Computed values

hexagonal SrRh3Sn2 (space group #183) / DFT-PBEsol / G_VRH: 62.56 GPa / modulus of elasticity (Hill average): 159.2 GPa / single-crystal elastic constant C11: 179.0 GPa / single-crystal elastic constant C12: 56.47 GPa / single-crystal elastic constant C13: 94.20 GPa / single-crystal elastic constant C33: 220.7 GPa
CdGaSbSe (space group R3m) / DFT-PBEsol / G_VRH: 23.55 GPa / modulus of elasticity (Hill average): 61.30 GPa / single-crystal elastic constant C11: 87.44 GPa / single-crystal elastic constant C12: 34.33 GPa / single-crystal elastic constant C13: 30.41 GPa / single-crystal elastic constant C33: 98.77 GPa